Calculated properties

| formula | system | theory | mean length of the Sn atom's bonds to the host (in the top atomic layer) [Å] | mean length of the Sn atom's bonds to the host (in the second atomic layer) [Å] | mean length of the Sn atom's bonds to the host (in the third atomic layer (between the dimer rows)) [Å] | mean length of the Sn atom's bonds to the host (in the third atomic layer (under a dimer row)) [Å] | mean length of the Sn atom's bonds to the host (in the fourth atomic layer (between the dimer rows)) [Å] | mean length of the Sn atom's bonds to the host (in the fourth atomic layer (under a dimer row)) [Å] |
|---|---|---|---|---|---|---|---|---|
| H-covered Si(001)-2×1 | neutral Sn atom on Si's site, 2.36 nm² cell | r2SCAN+rVV10 | 2.59 | 2.56 | 2.55 | 2.54 | 2.55 | 2.51 |